Calculations on Fd-3m YPt2(110) on P63mc AlN(11-20) with r2SCAN+rVV10 with HSE06 band edges (remark: this method failed a lab check: a barrier's change between two metals on one substrate) yield an n-type barrier height of 2.86 eV and a p-type barrier height of 2.78 eV.

Calculations on P4/mbm Nb3Si2(100) on P63mc AlN(10-10) with r2SCAN+rVV10 yield a shortest nearest-neighbor distance across the interface of 1.94 Å and an interface dipole potential of -0.197 eV.

Calculations on Fm-3m Au(111) on P-3m1 Mg3Sb2(0001) with r2SCAN+rVV10 with HSE06 band edges (remark: this method failed a lab check: a barrier's change between two metals on one substrate) yield an n-type barrier height of 0.514 eV and a p-type barrier height of 0.00312 eV.

Calculations on cubic RbBr(100)/monoclinic Zn3Mo2O9(10-2), fit 2 with r2SCAN+rVV10 with HSE06 band edges yield a valence band offset of RbBr with respect to Zn3Mo2O9 of 0.386 eV and a conduction band offset of RbBr with respect to Zn3Mo2O9 of 1.34 eV.

Calculations on the cubic Rh(100)/tetragonal Y2BiO2(001) interface with r2SCAN+rVV10 yield a work of separation of 3.70 J m-2, a shortest nearest-neighbor distance across the interface of 3.11 Å and a work function difference (Rh minus Y2BiO2) of 1.12 eV.

With r2SCAN with HSE06 band edges, we obtain for BP(001) covered by TiN (remark: this method failed a lab check: a barrier's change between two contacts on one III–V crystal; this method failed a lab check: a barrier's change between two nitrides or other such compounds on Si or Ge) an n-type barrier height of 1.04 eV and a p-type barrier height of 0.904 eV.

Calculations on WTe2 on HfS2 with r2SCAN+rVV10 with HSE06 band edges (remark: unreliable, as it has next to no gap; this method failed a lab check: barrier for holes) yield a valence band offset of HfS2 with respect to WTe2 of -2.02 eV.

With r2SCAN+rVV10 with HSE06 band edges, we obtain for cubic KZnF3(110)/cubic BeTe(110) a valence band offset of KZnF3 with respect to BeTe of -3.95 eV and a conduction band offset of KZnF3 with respect to BeTe of 0.0448 eV.

Calculations on CaBe2Ge2-type YIr2Si2 (partner: Mg(0001)) with r2SCAN+rVV10 yield a DFT (r2SCAN+rVV10) work of adhesion to the magnesium (0001) surface of 2.81 J m-2.

Calculations on cubic NaBr(110)/hexagonal AgAlO2(10-10), fit 2 with r2SCAN+rVV10 with HSE06 band edges yield a valence band offset of NaBr with respect to AgAlO2 of -0.615 eV and a conduction band offset of NaBr with respect to AgAlO2 of 1.85 eV.

With r2SCAN+rVV10, we obtain for the hexagonal LaGa2(0001)/cubic BaF2(111) interface, fit 2 a shortest nearest-neighbor distance across the interface of 2.36 Å and an interface dipole potential of 2.27 eV.

With r2SCAN+rVV10, we obtain for the cubic Cr(110)/SiC(110) [F-43m] interface a shortest nearest-neighbor distance across the interface of 2.15 Å and an interface dipole potential of -0.463 eV.